Calculated properties

When conversion of the ring species cyclo[C(CHC)CCCHCHCH]* to cyclo[C(CC)CCCHCHCH]* with release of H* onto Mo(321) is calculated with optB88-vdW//rev-vdW-DF2 (remark: not checked against measurements), the reaction energy (each species adsorbed separately) is -0.20 eV. When the reaction C11H19O2* + H2 → Hthd + H* at a full inhibitor layer of 2,2,6,6-tetramethyl-3,5-heptanedione (enol) (bound by Hthd + NH2* → C11H19O2* + NH3; 1.7 per nm²) on a-Si3N4 with 4.3 NH2/nm² and 4.3 NH/nm² (1.16 nm² cell) is calculated with rev-vdW-DF2//r2SCAN+rVV10 (remark: r2SCAN+rVV10 missed its lab check on layers' densities and losses; its edge-sharing tetrahedra may be unusually reactive; one patch of a glass that a learned potential made; the slab has a lower form), the reaction energy (from the separated reactants to the adsorbed products) is 0.28 eV, the reaction energy (from the separated reactants to the separated products) is 0.99 eV and the desorption energy of the gaseous product is 0.72 eV. When cyclo[C(CH2CH3)(SiH)CHCHCHCH]* → EtCp* + SiH* on Si-terminated CoSi2(111) is calculated with optB88-vdW//rev-vdW-DF2 (remark: not checked against measurements), the reaction energy (each species adsorbed separately) is 0.01 eV. We ran optB88-vdW//r2SCAN+rVV10 on the reaction SiMe2(C2H4CF3)(NMe2) → C7H15F3NSi* + H* (by C-H scission; SiMe2(C2H4CF3)(NMe2) = (dimethylamino)dimethyl(3,3,3-trifluoropropyl)silane) on clean (0001) facet of Ru (1.01 nm² cell) (remark: not checked against measurements) and found that its reaction energy (from the separated reactants to the adsorbed products, with the surface annealed) is -1.90 eV. When the reaction Mo(NH)Cl4* → MoNCl4* + H* on Mo/N-terminated β-Mo2N(001) is calculated with r2SCAN+rVV10//rev-vdW-DF2 (remark: this method puts whole depositions too far uphill), the reaction energy (each species adsorbed separately) is 0.36 eV. We ran r2SCAN+rVV10//rev-vdW-DF2 on the reaction Al(CH3CH(CH2)CH3)2(EtCp)* → Al(CH3CH(CH2)CH3)(EtCp)* + CH3CH(CH2)CH3* on Al/Co-terminated CoAl(110) (remark: this method puts whole depositions too far uphill; the program warned about an electronic state; the slab's lower magnetic state isn't used) and found that its reaction energy (each species adsorbed separately) is -0.67 eV. When the reaction O-H* + HfCp(NMe2)3 → O-Hf(C5H5)(NMe2)2* + HNMe2 (HfCp(NMe2)3 = (cyclopentadienyl)tris(dimethylamido)hafnium) at a full inhibitor layer of iodoethane (bound by EtI → C2H5* + I*; 1.7 per nm²) on amorphous HfO2 with 6.7 OH/nm² (1.19 nm² cell) is calculated with optB88-vdW//r2SCAN+rVV10 (remark: not checked against measurements; a spectator ligand has slipped on or left its metal; one patch of a glass that a learned potential made), the reaction energy (from the separated reactants to the adsorbed products) is -1.34 eV. We ran r2SCAN+rVV10 on the reaction EtOH → OEt* + H* (by O-H scission; EtOH = ethanol) on bare Cu(111) (0.88 nm² cell) (remark: not checked against measurements) and found that its reaction energy (from the separated reactants to the adsorbed products, with the surface annealed) is -0.92 eV. We ran HSE06-D3(BJ)//r2SCAN+rVV10 on the reaction O-[C6H15Si]* + HfCp(NMe2)3 → O-Hf(C5H5)(NMe2)2* + [C6H15Si]NMe2 (HfCp(NMe2)3 = (cyclopentadienyl)tris(dimethylamido)hafnium) at a full inhibitor layer of butyl(dimethylamino)dimethylsilane (bound by SiMe2(nBu)(NMe2) + H* → SiC6H15* + C2H7N; 2.1 per nm²), less one molecule per cell, on amorphous SiO2 with 4.1 OH/nm² (1.45 nm² cell) (remark: not checked against measurements; one patch of a glass that a learned potential made; the separated products may be too high; the slab has a lower form) and found that its reaction energy (from the separated reactants to the separated products) is -0.51 eV. When the reaction pyridine → C5H4N* + H* (by C-H scission) on bare C54-TiSi2(001) (1.57 nm² cell) is calculated with rev-vdW-DF2//r2SCAN+rVV10 (remark: not checked against measurements; other bonds change too; the slab has a lower form), the reaction energy (from the separated reactants to the adsorbed products) is -1.55 eV. We ran RPBE//rev-vdW-DF2 on Ni(CH2CHCH2)2* → Ni(CH2CHCH2)(CH2CHCH)* + H* on Ni/Si-terminated NiSi(111) (remark: this method puts whole depositions too far uphill) and found that its reaction energy (each species adsorbed separately) is -0.64 eV. When Ir(C2H5)(CO)3* dissociation into Ir(CO)3* and C2H5* on Ir(111) is calculated with r2SCAN+rVV10//rev-vdW-DF2 (remark: this method puts whole depositions too far uphill; a ligand is bound by another atom than usual), the reaction energy (each species adsorbed separately) is 0.11 eV. When the decomposition of the HF adsorbate to F and H adatoms on mixed Co/Si-terminated CoSi(100) is calculated with rev-vdW-DF2 (remark: not checked against measurements), the reaction energy (each species adsorbed separately) is -1.08 eV. When the surface step SiH3OC(CH3)(CHC(CH3)(O))* → SiH2OC(CH3)(CHC(CH3)(O))* + H* on the Rh(211) surface is calculated with optB88-vdW//rev-vdW-DF2 (remark: not checked against measurements; a lower, chelated state may have been missed), the reaction energy (each species adsorbed separately) is -1.63 eV. When the Ti(CH3)Cl2* + AlH3Cl* ⟶ TiH(CH3)Cl2* + AlH2Cl* step at the Al-terminated γ-TiAl (110) slab is calculated with rev-vdW-DF2 (remark: this method puts whole depositions too far uphill; a bond is so stretched that an adsorbate may be little more than its pieces), the reaction energy (each species adsorbed separately) is -0.30 eV. When the reaction O-H* + HfCp2Me2 → O-Hf(C5H5)Me2* + CpH (HfCp2Me2 = bis(cyclopentadienyl)dimethylhafnium) on hydroxylated monoclinic ZrO2(-111) with 4.5 bridging OH nm⁻² (1.33 nm² cell) is calculated with rev-vdW-DF2//r2SCAN+rVV10 (remark: not checked against measurements), the reaction energy (from the separated reactants to the adsorbed products) is -0.93 eV, the reaction energy (from the separated reactants to the separated products) is -0.39 eV, the reaction energy (from the separated reactants to the separated products, with the surface annealed) is -0.58 eV and the desorption energy of the gaseous product is 0.54 eV. When the reaction Ni(iPr-amd)2* + H* → Ni(iPr-amd)* + HiPr-amd* on Al/Ni-terminated NiAl(110) (HiPr-amd: N,N'-diisopropylacetamidine, iPr-amd: N,N'-diisopropylacetamidinate) is calculated with rev-vdW-DF2 (remark: this method puts whole depositions too far uphill), the reaction energy (each species adsorbed separately) is -1.22 eV. We ran r2SCAN+rVV10//rev-vdW-DF2 on the reaction NbCp(CO)2* → NbCp(CO)* + CO* on Si-terminated NbSi2(10-12) (remark: this method puts whole depositions too far uphill; the surface itself rearranges) and found that its reaction energy (each species adsorbed separately) is -0.44 eV. When the reaction O-H* + MoO2Br2 → O-MoOBr2(OH)* on amorphous WO3 with 4.1 OH/nm² (model of the native oxide on W) (1.46 nm² cell) is calculated with r2SCAN+rVV10 (remark: not checked against measurements; includes a surface proton's move; one patch of a glass that a learned potential made), the reaction energy (from the separated reactants to the adsorbed products, with the surface annealed) is -0.68 eV. When the reaction Ru(EtCp)(dmpd) → Ru(EtCp)* + dmpd* (Ru(EtCp)(dmpd) = (2,4-dimethylpentadienyl)(ethylcyclopentadienyl)ruthenium) on amorphous Ta2O5 with 4.7 OH per nm² (1.27 nm² cell) is calculated with HSE06-D3(BJ)//r2SCAN+rVV10 (remark: not checked against measurements; one patch of a glass that a learned potential made; the slab has a lower form), the reaction energy (from the separated reactants to the adsorbed products) is 1.13 eV. When the reaction Be (adatom) + In (top layer) → Be (top layer) + In (adatom) (an adatom's exchange into the top layer) on bare InN(10-10) (1.61 nm² cell) is calculated with HSE06-D3(BJ)//r2SCAN+rVV10 (remark: not checked against measurements; a carrier lies partly on the slab's underside; its electronic state is in doubt), the reaction energy is -1.70 eV. We ran optB88-vdW//r2SCAN+rVV10 on the reaction RuO4 → RuO3* + O* at a full inhibitor layer of acetylacetone (enol) (bound by Hacac → C5H7O2* + ½ H2; 3.4 per nm²), less one molecule per cell, on TiN(100) (clean surface) (1.78 nm² cell) (remark: not checked against measurements; its electronic state is in doubt; other bonds change too) and found that its reaction energy (from the separated reactants to the adsorbed products) is -6.61 eV. When the reaction Ta(C2H5)F4* → Ta(C2H4)F4* + H* on Al-terminated Al3Ta(110) is calculated with RPBE//rev-vdW-DF2 (remark: this method puts whole depositions too far uphill), the reaction energy (each species adsorbed separately) is 0.23 eV. We ran optB88-vdW//rev-vdW-DF2 on Al–I bond scission on Al-terminated θ-CuAl2(001) (Al(N(CH3)2)3I* → Al(N(CH3)2)3* + I*) (remark: this method puts whole depositions too far uphill) and found that its reaction energy (each species adsorbed separately) is 0.16 eV.